crystal; space group; case; method; remark; result
AlRh; #221; Zr_Al; RPBE on r²SCAN geometries; not checked against measurements; solution energy of Zr relative to bulk Zr and bulk Al 0.92 eV
an extra Y atom in porous organosilicate glass (SiCOH) with two methyl groups to three Si; -; charge 0, mean over cells' lowest sites; r²SCAN+rVV10 on r²SCAN geometries; "not checked against measurements; the glass is a bond-switching model"; "solution energy referenced to bulk Y 0.60 eV; solution energy relative to a free Y atom -3.74 eV"
Si2Zr; #63; Ti_Si, most favorable crystallographically distinct site; PBEsol on r²SCAN geometries; not checked against measurements; solution energy of Ti relative to bulk Ti and bulk Si 0.78 eV
Mo3Al; Pm-3n; Na on Mo's site, rich limits set by the pure elements or spontaneous vacancies, ignoring other compounds; RPBE on r²SCAN geometries; not checked against measurements; "Na impurity formation energy in the Mo-rich limit, referenced to bulk Na 3.83 eV; Na impurity formation energy in the Al-rich limit, referenced to bulk Na 3.52 eV"
N3Ta4; #139; C at a vacancy trap on the N sublattice, minimum-energy N site, C bound to 6 Ta, vacancy formation energy included, C precursor CH4 liberating H2, N referenced to the pure element; RPBE on rescaled r²SCAN geometries; not checked against measurements; "solution energy without ZPE correction 1.68 eV; energy of solution corrected for zero-point vibrations using r2SCAN frequencies 1.16 eV"
NTa; #187; Pt_Ta; PBEsol on r²SCAN geometries; not checked against measurements; solution energy of Pt relative to bulk Pt and bulk Ta 4.65 eV
N3Nb4; #139; Li_Nb, lowest-energy inequivalent site, rich limits bounded by the elemental phases or spontaneous vacancy formation, competing compounds not considered; optB86b-vdW on r²SCAN geometries; not checked against measurements; "Li impurity formation energy in the Nb-rich limit, referenced to bulk Li 0.26 eV; Li impurity formation energy in the N-rich limit, referenced to bulk Li -1.76 eV"
Au atom dissolved interstitially in amorphous Ru80P20; -; atom relaxed after insertion at the largest voids, unweighted mean over sites; RPBE on r²SCAN geometries; "not checked against measurements; a learned potential made the glass"; solution energy referenced to bulk Au 1.69 eV
AlCTi2; #194; Au_Ti; r2SCAN meta-GGA; not checked against measurements; solution energy of Au relative to bulk Au and bulk Ti 3.22 eV
CZr; #225; Fe_C, Δμ_i ≤ 0 and vacancy E_f ≥ 0 as the only bounds on the rich limits, no limits from other compounds; RPBE on r²SCAN geometries; not checked against measurements; "Fe impurity formation energy in the Zr-rich limit, referenced to bulk Fe 4.17 eV; Fe impurity formation energy in the C-rich limit, referenced to bulk Fe 5.04 eV"
Pt atom dissolved interstitially in amorphous HfO2; -; q = +1, E_F = E_g/2 above the VBM, average of the lowest-energy sites of all cells; DD-PBE0 on r²SCAN geometries; "not checked against measurements; a learned potential made the glass; the glass settled further in some cells"; solution energy relative to a free Pt atom -2.27 eV
amorphous-phase La2Si2O7; -; one Ne atom, most favorable site in one cell, center to nearest glass atom 2.91 Å before insertion, shortest contact after insertion 2.92 Å for Ne–O; r²SCAN on r²SCAN+rVV10 geometries; "not checked against measurements; a learned potential made the glass; a structure isn't fully relaxed"; solution energy (relative to the free gas, negative if bound) -0.06 eV